Computed values

Within r²SCAN, HfMn2Co3Sb3 (Imm2) is found to have an energy of formation of -0.30 eV per atom. Within r²SCAN+rVV10, orthorhombic K2SnP2 (No. 72) is found to have an energy of formation of -0.47 eV per atom. Within r²SCAN+U, tetragonal Mg4FeO5 (No. 87) is found to have an energy of formation of -2.72 eV per atom. Within r²SCAN+rVV10, orthorhombic Nb7HTe2 (No. 44) is found to have an energy of formation of -0.23 eV per atom. monoclinic ordered RbGa0.5Al0.5Sn2 (No. 4) was studied in r²SCAN, where its energy of formation equals -0.17 eV per atom. Within r²SCAN, tetragonal Sc2Mo3GeB2 (No. 121) is found to have an energy of formation of -0.52 eV per atom. Within HSE06, monoclinic BaC2O5 (barium pyrocarbonate) (No. 8) is found to have an energy of formation of -1.94 eV per atom. triclinic Rb2BaGeTe4 (No. 1) was studied in r²SCAN+rVV10, where its energy of formation equals -1.10 eV per atom. rhombohedral RhIrSe3 (No. 161) was studied in r²SCAN+rVV10, where its energy of formation equals -0.41 eV per atom. trigonal WBSe3 (No. 164) was studied in r²SCAN+rVV10, where its energy of formation equals -0.46 eV per atom. orthorhombic AlVO4 (aluminum orthovanadate) (No. 63) was studied in r²SCAN+U, where its energy of formation equals -2.77 eV per atom. trigonal DyHfN2I (No. 156) was studied in r²SCAN, where its energy of formation equals -1.77 eV per atom. rhombohedral CuZr2N3 (No. 166) was studied in r²SCAN, where its energy of formation equals -1.37 eV per atom. hexagonal Na2MgSi (No. 194) was studied in HSE06+D3, where its energy of formation equals -0.09 eV per atom. tetragonal ordered InAs0.2P0.8 (No. 82) was studied in r²SCAN+rVV10, where its energy of formation equals -0.35 eV per atom. Within r²SCAN, tetragonal ordered In0.5Ga0.5N (No. 122) is found to have an energy of formation of -0.34 eV per atom.